First-principles data

Compound  Symmetry  System  Functional  Substitution energy [eV]
ordered Mg0.8Zn0.2O  R-3m  Sb atom occupying a Mg lattice site (site 2 of 2), 1 in 16  SevenNet-0 (machine-learned potential)  7.55
A15 Nb3Al  Pm-3n  Fe atom occupying an Al lattice site, 1 in 8  DFT-PBEsol  0.39